Task: estimate the r2SCAN+rVV10 result for tetragonal LiBiSe2 (I41/amd).
Answer: cell volume per atom 24.1 Å3/atom

Q: What does hybrid DFT (HSE06) give for orthorhombic CuHgSI (Pna21)?
A: The calculated smallest direct gap is 1.80 eV.

Q: What does r2SCAN, from the optical spectrum give for tetragonal MgAlSb (I4/mmm) (wavelength: 400, thickness: 10)?
A: The ħω_p (Drude) is 5.93 eV.

Q: What does r2SCAN+rVV10 give for tetragonal Rb3Cd2Cl7 (I4/mmm)?
A: The total magnetic moment per atom is 0.00 μB per atom.

Task: estimate the DFT (r2SCAN) result for cubic Tl2ScInCl6 (Fm-3m).
Answer: density ρ 4.07 g/cm3 and cohesive energy 3.44 eV atom⁻¹

Q: What does hybrid DFT (HSE06) give for orthorhombic Ba2TaO3N (Immm)?
A: The total magnetic moment per atom is 0.00 μB per atom.

Q: What does DFT-PBEsol give for tetragonal TcSn2 (I4/m)?
A: The Allen–Dynes logarithmic average frequency is 14.3 meV and the twice the first moment of the Eliashberg function α²F(ω) is 97 meV².

Q: What does DFT (r2SCAN) give for monoclinic NaAsF6 (Cm)?
A: The density ρ is 2.85 g/cm3 and the cohesive energy is 3.71 eV atom⁻¹.

Task: estimate the hybrid DFT (HSE06) result for cubic Mg2RuH6 (Fm-3m).
Answer: calculated smallest direct gap 4.54 eV

Task: estimate the DFT (r2SCAN) result for LaH2Se2Cl (P21/m).
Answer: total magnetic moment per atom 0.00 μB per atom

Q: What does r2SCAN+rVV10 give for cubic Li3TaS4 (P-43m)?
A: The total magnetic moment per atom is 0.00 μB per atom.

Task: estimate the r2SCAN+D4 result for Y2GeI2 (R-3m).
Answer: density ρ 5.08 g/cm3 and energy above the lowest-energy combination of other phases -58 meV/atom